DFT results

Crystal & Symmetry & Case & Functional & VBM depth below vacuum [eV] \\
\hline
GaBNP & - & neutral Ga$_\text{B}$ in a sheet, 32 atoms/cell & PBEsol & 5.31 \\
BiSb$_2$GaTe$_6$ & No. 8 & ultrathin sheet, 1-layer slab & BEEF-vdW & 5.06 \\